Within DFT (r2SCAN), TlGa2Al3As6 in P3m1 is found to have a D_calc of 5.044 g/cm^3, an average nearest-neighbor distance of 2.477 Å, an a of 4.061 Å, a cell length c of 20.16 Å and a ⟨dNN⟩ (Tl site, 4-fold coordination) of 2.626 Å.